Formula, Space group, Case, Method, Remark, Result
bare Mo(110), -, "surface Mo atom (bonded to 10 Mo, and to S of the adsorbate; level with the adsorbate-free surface's top heavy atom) beside reacted SF6 (split into S (on Mo) and 6 × F (on Mo)), coverage 0.89 per nm²", r²SCAN ΔSCF on r²SCAN+rVV10 geometries, "its lab check passed, but had no case like this; other products may be lower", "Mo 3d5/2 XPS peak position on a Fermi-referenced binding-energy scale calibrated with one measured line 227.81 eV; XPS chemical shift of Mo 3d5/2 from the substrate component -0.09 eV; Mo 3d5/2 XPS shift due to initial-state effects, measured from the substrate's own peak -0.04 eV; Mo 3d5/2 XPS shift due to final-state effects, measured from the substrate's own peak -0.05 eV"
gas-phase oxidative addition NbCp(CO)3 + NH3 → NbH(NH2)Cp(CO)3, -, -, PBE0-D3(BJ)//ωB97X-D3(BJ), the same calculation in ωB97M-V missed its lab check on activation energies, "enthalpy of activation at 298 K (singlet pathway, from separated reactants) 24.9 kJ mol⁻¹"
(2×1)-reconstructed Si(100) carrying one H on every dimer atom, -, "etch step (*Si)2(*SiH)SiH + HBr(g) → (*Si)2(*SiH)SiBr + H2(g) (HBr replacing H), surface area of 1.18 nm² per cell", RPBE//r²SCAN+rVV10, r2SCAN+rVV10 missed its lab check on barriers, "activation energy Ea, referenced to the adsorbed state 1.30 eV; transition-state energy relative to the separated reactants 1.44 eV; Ea,rev (from the adsorbed products) 2.11 eV; highest overall barrier between any state and a later state, with the desorption step counted 1.44 eV"
Mo in place of one Si atom in the top plane of the Si-terminated C49-TiSi2(021) surface, -, axes a < c < b, rev-vdW-DF2, "the real surface would probably be partly covered by its own adatoms; metastable, as the impurity lies lower away from the site", height of the molybdenum atom over the uppermost atoms of the pristine surface 0.11 angstrom; displacement Δr of Mo from its nominal lattice site 0.28 angstrom; distance between Mo and the closest Si atom 2.45 angstrom; distance between Mo and the closest Ti atom 2.62 angstrom; net charge on molybdenum (Bader partitioning) -0.33 e; Δr_max (host atoms) 0.18 angstrom
amorphous Ga-Zn-O with Ga:Zn = 1:5, -, "Zn atom (neighbours O at 1.87, 1.91 and 1.97 Å; nearest metal Ga at 2.88 Å; 2.3 Å from the defect) at an O vacancy (charge +2; the missing O was bonded to 1 Ga and 3 Zn; nearest metals Zn at 2.1 Å, Zn at 2.2 Å, Zn at 2.3 Å, Ga at 2.4 Å and Zn at 3.5 Å)", LAK on r²SCAN geometries, such values missed their lab check; a learned potential made the glass; includes a lasting rearrangement of the glass, ⁶⁷Zn NMR quadrupolar coupling parameter C_Q 52.2 MHz; asymmetry parameter of the nuclear quadrupole interaction 0.25
breakdown of CHCCHCHC already adsorbed on ruthenium (10-11) into CCHCHC* and CH*, -, -, harmonic transition-state theory on rev-vdW-DF2, this method missed its lab check on barriers, "log10(kf/s⁻¹) at 200 °C 7.2; log10(kf/s⁻¹) at 300 °C 8.2; log10(kf/s⁻¹) at 400 °C 9.0; log10 of the reverse rate constant in s⁻¹ at 300 °C, per site at unit coverages -1.2"
CHF3 adsorbed on TiN(111) with O occupying all sites of the next N layer, -, "coverage 1.08 × 10¹⁴ cm⁻², molecular state", vdW-DF2, not checked against measurements; an idealized termination, "electronic adsorption energy ΔE_ads, exothermic negative -0.21 eV"
bare Al(111), -, "C atom (in CH3; bonded to 3 H, and to Al of the surface) of the adsorbed product of the step SiMe3* → SiMe2* + Me* (earlier: SiMe3(NMe2) dissociates at its bond to NMe2), coverage 0.91 per nm²", RPBE ΔSCF on r²SCAN+rVV10 geometries, not checked against measurements; the product may have lower forms, "C 1s BE shift from C attached to 3 H and one Si in TMSDMA vapor, after addition of the adsorbate-free substrate's work function -2.19 eV"
monoclinic P21/c ZrO2 co-doped with Ca (3.12%) and Mo (3.12%) on the cation sublattice, -, "zero pressure, one Zr30CaMoO64 SQS", r²SCAN+rVV10, -, "average clamped static dielectric constant 20.6; lowest principal static dielectric constant at constant strain 16.6; median principal value of the static relative permittivity tensor, constant strain 21.7; ε_max^S (static, largest principal value) 23.4"
Y-doped wurtzite AlN with Y on 16.7% of cation sites, -, "stress-free, single Al40Y8N48 special quasirandom structure, lowest-barrier path found without constraints for polarization reversal in 48 formula units", r2SCAN, not checked against measurements, barrier height for polarization switching 60.0 meV per formula unit
gas-phase reaction GeH2(NMe3) → GeH2 + NMe3, -, -, a collision-limit estimate on CCSD(T)//PBE0-D3(BJ), not checked against measurements, "upper-bound log10 k(p→∞) at 200 °C, with k in s⁻¹ 4.3; upper-bound log10 k(p→∞) at 300 °C, with k in s⁻¹ 6.6; upper-bound log10 k(p→∞) at 400 °C, with k in s⁻¹ 8.1"
two-atom system of uncharged F and Ru in free space, -, "lowest electronic state obtained, classical binary collision, repulsive part of the potential only, energy in the centre-of-mass frame", scalar-relativistic MP2, not checked against measurements, momentum transfer cross-section σmt at a collision energy of 100 eV 2.70 Å²; momentum transfer cross-section σmt at a collision energy of 300 eV 1.64 Å²; momentum transfer cross-section σmt at a collision energy of 1000 eV 0.860 Å²; momentum transfer cross-section σmt at a collision energy of 3000 eV 0.399 Å²
entrance-channel complex of the gas-phase Rh(CH2CHCH2)3 + Al(C2H5)3 → Rh(CH2CHCH2)2(C2H5) + Al(CH2CHCH2)(C2H5)2 exchange reaction, -, spin multiplicity 1, PW6B95-D3(BJ)//ωB97X-D3(BJ), not checked against measurements, "H_rel (298 K, separated reactants as zero) -43.9 kJ mol⁻¹"
"gas-phase dissociative electron attachment e⁻ + 1,3-C4H6 → CH2CHCCH2⁻ + H", -, "parent molecule: 1,3-butadiene", PBE0-D3(BJ)//ωB97X-D3(BJ), not checked against measurements, thermodynamic threshold energy at 0 K 3.48 eV
gaseous TiCl4(C2H4), -, -, PBE0-D3(BJ), -, "dipole moment μ 0.41 D; highest occupied molecular orbital eigenvalue, ε_HOMO -8.01 eV; theoretical HOMO-LUMO energy gap 4.38 eV; zero point energy 151.7 kJ mol⁻¹; molar entropy under standard conditions of pressure, 298 K 469 J/(mol K); harmonic vibrational frequency of the most intense IR band 503 cm-1"
gas-phase electron-impact dissociative ionization WF4 + e⁻ → F⁺ + WF3 + 2e⁻, -, -, PBE0-D3(BJ)//ωB97X-D3(BJ), not checked against measurements; a ground state's spin is unsure, thermodynamic threshold energy at 0 K 22.63 eV
scission of SiFI2* into SiFI* and I* on Si-terminated MnP-type RhSi(011) (cell axes ordered b < a < c), -, -, optB88-vdW//rev-vdW-DF2, not checked against measurements, "reaction energy E_rxn, non-interacting separate adsorbates -0.50 eV"
gas-phase dissociative ionization e⁻ + TaCl4(acac) → TaCl4⁺ + acac + 2 e⁻, -, acac: acetylacetonato, ωB97M-V//ωB97X-D3(BJ), not checked against measurements, thermodynamic threshold energy at 0 K 11.50 eV
adsorbed Mo monomer on N-modified Cu(111) (¼ ML N), -, -, RPBE, "not checked against measurements; the adatom is metastable, as it's lower once it enters or rearranges the surface; it may sink or react before it hops; the added element's arrangement is assumed", "ΔE_hop, easy direction 2.039 eV"
CuAl2 (copper dialuminide), "I4/mcm, no. 140", "(110) facet, outer planes as cut: Cu2/Al/Al2/Al at depths of 0.0/0.8/2.1/3.5 Å, axes: 6.0 × 6.0 × 4.9 Å", optB88-vdW//rev-vdW-DF2, not checked against measurements, work function 4.72 eV
polar orthorhombic (Pca21) HfO2 with Er on 6.25% of the cation sites and compensating vacancies on 1.56% of the O sites, -, "ε_biax = 0%, (001) film, one Hf30Er2O63 SQS, monodomain, axes: 1 long, 3 along P (P = 0 in fluorite)", r²SCAN+rVV10, -, clamped-ion contribution to the piezoelectric constant e33 0.58 C/m²; internal-strain part of the piezoelectric stress constant e33 -1.91 C/m²; unrelaxed-ion elastic constant C33 444 GPa
amorphous SiO2 surface model (OH coverage = 4.1 nm⁻²), -, "band of the antisymmetric C-H stretch of CH3 bonded to N (the higher in wavenumber of 2 such; 4 modes per cell) at the reacting site after the step O-H* + SiMe2(NMe2)2 → O-SiMe(NMe2)2* + CH4, in-plane cell area of 1.5 nm²", r²SCAN+rVV10, "not checked against measurements; one small patch, and a learned potential made the glass; the product may have lower forms", IR intensity per cell with the field normal to the surface 7.3 km/mol
"amorphous WO3 slab with a surface OH density of 4.1 per nm², modeling the native oxide on tungsten", -, "tetraisopropoxohafnium adsorbed, A = 1.46 nm² per cell", optB88-vdW//r²SCAN+rVV10, not checked against measurements; one patch of a glass that a learned potential made, molecular adsorption energy (negative if bound) -2.53 eV
zinc-blende GeSi, F-43m, "Mn on Si's site, ordered model, neutral, 3 unpaired electrons, 1e20 defects/cm³, 300 K, relaxation-time approximation", HSE06 (partly with r²SCAN force constants) + T-matrix and Boltzmann transport, "the same calculation in r2SCAN missed its lab check; leaves out scattering by the defect's spin or reorientation; rough, as its electronic state depends on the k-points; the real, disordered material conducts heat much less well", frequency at which the cumulative κL reaches 50% of its total 1.4 THz; mean free path below which phonons carry 50% of the heat 140 nm